Simulation summary

Compound & System & Functional & Remark & Energy (enthalpy) relative to AcBbA BcCaB stacking [meV per unit cell] \\
\hline
bilayer of α-In2Se3-type In2S3 (fourfold side down) on α-In2Se3-type In2S3 (fourfold side up) in AcBbA AbBcA stacking & compressive normal stress of 1 GPa across the layers, letters run bottom to top, capital letters denote anions & HSE06-D3(BJ) on r2SCAN+rVV10 geometries & not checked against measurements; a layer's own planes slip at some shifts, so it may keep its form only by symmetry; sensitive to the layer spacing, which this method didn't relax & 187.99 \\